DFT results

When MgZnBiI (P3m1, no. 156) is calculated with r2SCANh, the computed bandgap energy is 0.4 eV.
When PbZrO$_{2}$Se (P4/mmm, no. 123) is calculated with B3LYP, the computed bandgap energy is 2.1 eV.
We ran GW (G0W0@PBEsol) on GaScIn$_{2}$N$_{4}$ (Cm, no. 8) and found that its computed bandgap energy is 1.7 eV.
When NiSb (P6$_{3}$/mmc, no. 194) (fixed PdSb cell) is calculated with PW91, the computed bandgap energy is 0.0 eV.
When a two-dimensional crystal of SnO$_{2}$ (uniaxially strained in-plane by +2%, normal to a shortest lattice vector) is calculated with vdW-DF2, the computed bandgap energy is 1.7 eV.
Experiment gives ZnS (P63mc) a band gap of 3.91 eV (2H, 2 K, gap at Gamma). We ran DFT-LDA on wurtzite ZnS (initial structure: wurtzite) and found that its computed bandgap energy is 2.0 eV.
We ran r2SCAN0 on CaCdPF (P4/nmm, no. 129) and found that its computed bandgap energy is 2.9 eV.
We ran PBE0@PBE on Y$_{2}$InGaO$_{6}$ (P$\bar{6}$m2, no. 187) (ε$_{biax}$ = +1% in the (0001) plane) and found that its computed bandgap energy is 4.6 eV.